Simulation summary

| Compound | System | Functional | Remark | In 3d5/2 core-level binding energy (CLBE, from the surface's pre-adsorption vacuum level, aligned to one measured peak) [eV] |
|---|---|---|---|---|
| hydroxylated (111)-oriented slab of bixbyite In$_2$O$_3$ with 3.4 bridged OH groups per nm² | surface In atom (bonded to 5 O; 1.4 Å below the adsorbate-free surface's top heavy atom) beside the adsorbed product of the step O-InMe2* + O3 → O-InMe(CH2-OOOH)* (earlier: InMe3 binds at O-H and loses Me as CH4), adsorbate coverage of 0.56 per nm² | HSE06 ΔSCF on r2SCAN+rVV10 geometries | its lab check passed, but had no case like this; its calibration, in a metal, may not carry over; the product may have lower forms | 448.70 |